| compound | symmetry | functional | calculated direct band gap [eV] | calculated fundamental gap including spin–orbit effects [eV] |
|---|---|---|---|---|
| Pb3MgSe4 | Cmmm | hybrid DFT (HSE06) | 0.72 | 0.00 |